Calculated properties

We ran DFT-r2SCAN on O at a vacancy trap on the Al sublattice of Ti₂AlN (space group P6₃/mmc, hexagonal) (nearest neighbors of O: 3 Ti) and found that its nearest O–Ti separation is 1.95 Å and its d(O–V_Al) with the vacancy at the nearest ideal Al site is 1.20 Å.